formula; symmetry; theory; remark; energy of mixing from ZrIr2Co and ZrIr2Fe in the P4/mmm structure [meV/atom]
Zr3Ir6FeCo2; C2/m; LDA+SOC; "not the ground state; doubtful: it includes the strain energy of another functional's geometry"; 0.350
Zr3Ir6Fe2Co; C2/m; LDA (VWN); doubtful: it includes the strain energy of another functional's geometry; 0.055